Task: estimate the B3LYP-D4/C-PCM with no outer waters result for aqueous [Bi(NH3)2(H2O)6]³⁺ (dodecahedral, singlet).
Answer: bond length from Bi to ammonia 2.440 Å, shortest bond length from Bi to water 2.525 Å and longest bond length from Bi to water 2.659 Å